hydrogen interstitial near the heterointerface of an amorphous HfO2 film on amorphous InGa3Zn2O8, 4.9 Å into the amorphous InGa3Zn2O8 from interface 1, bonded to 1 O at charge +1, bonded to 1 Ga + 1 Zn at charge -1; r2SCAN (remark: one site in one model; shallow levels aren't counted; its depth differs with its charge); q for E_VBM ≤ EF ≤ E_CBM in a-InGa3Zn2O8: 1 e
interstitial H near the interface of amorphous Al2O3 on amorphous InGa3Zn2O8, 0.6 Å into the amorphous InGa3Zn2O8 from interface 1, bonded to 1 O at charge +1, bonded to 1 Ga + 1 Zn at charge -1; r2SCAN (remark: one site in one model; shallow levels aren't counted); q for E_VBM ≤ EF ≤ E_CBM in a-InGa3Zn2O8: 1 e